{"formula": "BaCd", "sg": "Pm-3m", "xc": "MACE-MPA-0 (machine-learned potential)", "remark": "without LO-TO splitting", "highest-frequency Γ mode without LO–TO splitting [cm⁻¹]": 78}